First-principles data

[optB88-vdW] Co2Ga2Se5 in P-3m1, at 4.5 GPa (remark: doubtful): density of states within about 0.2 eV of the Fermi level = 0.340 states/eV per atom
[PBEsol] MnCr3Te4 in P-42m: density of states within about 0.2 eV of the Fermi level = 0.974 states/eV per atom, spin polarisation near the Fermi level = 18.95 %, largest spin moment on one atom = 3.344 μB, orbital moment of the most magnetic element = 0.034 μB
[r2SCAN] Rh5GaP in P4/mmm: density of states within about 0.2 eV of the Fermi level = 0.683 states/eV per atom, shear modulus (Hill average) = 87.65 GPa, Young's modulus (Hill average) = 234.1 GPa, elastic constant C11 = 325.5 GPa, elastic constant C12 = 187.6 GPa, elastic constant C13 = 195.0 GPa
[LAK] AgSnSb in P3m1: density of states within about 0.2 eV of the Fermi level = 0.353 states/eV per atom, mean Fermi velocity = 7.734 10⁵ m/s
[r2SCAN] IrCuZnGa in I-4m2, +2.4% biaxial strain in the (001) plane, other dimensions held: density of states within about 0.2 eV of the Fermi level = 0.323 states/eV per atom, mean Fermi velocity = 7.293 10⁵ m/s, energy relative to the unstrained cell = 16.92 meV/atom, mean in-plane stress, positive in tension = 7.981 GPa
[MS1] Pt3Ni3Ge4 in Cm, at 10 GPa: density of states within about 0.2 eV of the Fermi level = 0.401 states/eV per atom
[PBEsol] SnSeTe in C2/m (remark: doubtful: the average over energy may be far from the value at the Fermi level itself, and can even change the other way): density of states within about 0.2 eV of the Fermi level = 0.443 states/eV per atom
[HSE12s] Pt6InAl in P4/mmm: density of states within about 0.2 eV of the Fermi level = 0.567 states/eV per atom
[r2SCAN] BaPd2Cd in Pmmn, on the lattice of BaPd2Ga: density of states within about 0.2 eV of the Fermi level = 0.370 states/eV per atom
[HSE12s] TiAl3-type Pd3In: density of states within about 0.2 eV of the Fermi level = 0.256 states/eV per atom, mean Fermi velocity = 9.980 10⁵ m/s, shear modulus (Hill average) = 45.49 GPa, Young's modulus (Hill average) = 124.1 GPa, elastic constant C11 = 200.4 GPa, elastic constant C12 = 109.2 GPa
[AM05] HfZrVN2 in Cm, on the lattice of HfZrTiN2: density of states within about 0.2 eV of the Fermi level = 0.431 states/eV per atom
[r2SCAN] Ni2Cu7 in Immm: density of states within about 0.2 eV of the Fermi level = 0.666 states/eV per atom, shear modulus (Hill average) = 63.77 GPa, Young's modulus (Hill average) = 170.8 GPa, Poisson's ratio (Hill average) = 0.340, longitudinal speed of sound in a polycrystal = 5.316 km/s, transverse speed of sound in a polycrystal = 2.620 km/s
[PBEsol] MgCd3O4 in Pmmm, +1.5% biaxial strain in the (001) plane: density of states within about 0.2 eV of the Fermi level = 0.093 states/eV per atom, energy relative to the unstrained cell = 3.528 meV/atom, mean in-plane stress, positive in tension = 3.244 GPa
[LDA (VWN)] Ag3Sn4 in P-3m1 (remark: doubtful: the average over energy may be far from the value at the Fermi level itself, and can even change the other way): density of states within about 0.2 eV of the Fermi level = 0.415 states/eV per atom
[PBEsol] ZrCdAl2 in P4/mmm: density of states within about 0.2 eV of the Fermi level = 0.266 states/eV per atom, mean Fermi velocity = 7.713 10⁵ m/s, shear modulus (Hill average) = 69.36 GPa, Young's modulus (Hill average) = 170.5 GPa, elastic constant C11 = 190.2 GPa, elastic constant C12 = 71.52 GPa
[LDA] Ru5Mn3 in I4/mmm (remark: not the ground state): density of states within about 0.2 eV of the Fermi level = 1.227 states/eV per atom, spin polarisation near the Fermi level = 5.45 %, largest spin moment on one atom = 1.653 μB